DFT-PBEsol gives NaBeAs (P-6m2) a softest optical mode frequency at q = 0 (negative if unstable) of 129.8 cm^-1.